With DFT-LDA, we obtain for TaNbW2S8 (Cmmm) a lattice parameter a of 8.298 Å, a b-axis lattice constant of 8.357 Å, a length of lattice vector c of 6.479 Å, a density ρ of 6.638 g cm⁻³, an average nearest-neighbor distance ⟨dNN⟩ of 2.365 Å and a shortest W–neighbor distance in the first coordination shell of 2.293 Å.